[ωB97M-V//ωB97X-D3(BJ)] the gas-phase dissociative ionization e⁻ + BMe(OH2) → B(OH2)⁺ + CH3 + 2 e⁻ (remark: not checked against measurements): reaction threshold energy from thermochemistry at 0 K = 10.10 eV
[ωB97X-D3(BJ)] gaseous OCH2CF3⁻, singlet, anion of: 2,2,2-trifluoroethoxyl radical: r(C–O) = 1.324 Å, r(C–H) = 1.129 Å, distance between the C atoms = 1.542 Å, shortest C–F bond = 1.356 Å, max. C-F bond distance = 1.376 Å
[GGA-PBEsol] Pt(100) substrate with a pseudomorphic Au coating (remark: the same calculation in r2SCAN+rVV10 missed its lab check on wetting): film growth energy per atom for ML 1 with unstrained bulk metal as the reference (negative sign = wetting) = -0.42 eV, ΔE per atom for adding monolayer 2 from unstrained bulk metal = -0.03 eV, ΔE per atom for adding monolayer 3 from unstrained bulk metal = 0.00 eV, energy per unit area to cover the bare substrate with one monolayer taken from the bulk metal = -0.89 J m-2, binding energy per atom of the first monolayer relative to free atoms (positive = bound) = 4.16 eV, E_buried − E_overlayer per film atom, for the first monolayer under the top substrate layer = 0.64 eV
[LC-ωPBE-D3(BJ)/SMD//B3LYP-D4] the aqueous cleavage of the Si-O bond of Si(OH)2-O in the ring Si(OH)2O(SiH2O)3 (a cluster model of SiO2) by F⁻, 3 further explicit waters, etchant at 1 mol/L, associative path (remark: this method missed its lab check): free energy of the pre-reaction complex with respect to the isolated reactants at 25 °C = 21.1 kJ/mol, activation free energy from the separated reactants to the first transition state (Si–F bond formation) at 25 °C = 39.6 kJ/mol, Gibbs energy of the addition intermediate at 25 °C measured from the isolated reactants = 34.3 kJ/mol, ΔG‡(TS2) with respect to the separated reactants for Si–O bond scission at 25 °C = 68.9 kJ/mol, ΔGPC relative to isolated reactants (T = 25 °C) = 38.9 kJ/mol